Simulation summary

* CaInSeS (R3m): r2SCAN meta-GGA DOS within ~0.2 eV of E<sub>F</sub> 0.726 states/eV per atom, average v<sub>F</sub> 2.266 10⁵ m/s
* Y<sub>2</sub>ZnSb<sub>4</sub> (P-4m2): SCAN DOS within ~0.2 eV of E<sub>F</sub> 0.328 states/eV per atom
* Pt<sub>8</sub>Ge (I4/mmm): optB86b-vdW DOS within ~0.2 eV of E<sub>F</sub> 1.066 states/eV per atom
* CaPd5 (F-43m), on the lattice of SrPd5: mBEEF DOS within ~0.2 eV of E<sub>F</sub> 0.678 states/eV per atom
* Sr<sub>2</sub>PtCoSi<sub>2</sub> (P-4m2): HSE12s DOS within ~0.2 eV of E<sub>F</sub> 0.263 states/eV per atom
* CrB2 (R-3m), -2.4% biaxial strain in the (10-10) plane: DFT (PBEsol) DOS within ~0.2 eV of E<sub>F</sub> 0.389 states/eV per atom, strain energy 21.11 meV/atom, average in-plane stress (tensile positive) -19.12 GPa
* TiNb<sub>2</sub>Mo<sub>3</sub> (Cmmm), +0.75% isotropic strain within the (010) plane: DFT (PBEsol) DOS within ~0.2 eV of E<sub>F</sub> 1.009 states/eV per atom, strain energy 0.955 meV/atom, average in-plane stress (tensile positive) 1.558 GPa
* Ti<sub>5</sub>Te<sub>4</sub> (I4/m), under uniaxial strain of -1% in the [110] direction: GAM (remark: doubtful: the average over energy may be far from the value at the Fermi level itself, and can even change the other way) DOS within ~0.2 eV of E<sub>F</sub> 0.797 states/eV per atom
* AgInSeTe (R3m), +1.2% isotropic strain within the (0001) plane: HSE06 hybrid DFT DOS within ~0.2 eV of E<sub>F</sub> 0.170 states/eV per atom
* Zr<sub>2</sub>Mo<sub>2</sub>CrC<sub>5</sub> (R3m), under uniaxial strain of +2% in the [0001] direction: r2SCAN+rVV10 DOS within ~0.2 eV of E<sub>F</sub> 0.254 states/eV per atom, spin polarization around the Fermi energy 11.60 %, largest on-site spin moment 2.263 μB
* Sn<sub>3</sub>SiC (Cm): MS-B86bl DOS within ~0.2 eV of E<sub>F</sub> 0.111 states/eV per atom
* CoZn<sub>2</sub>Ge (P6<sub>3</sub>/mmc): DFT (PBEsol) DOS within ~0.2 eV of E<sub>F</sub> 0.271 states/eV per atom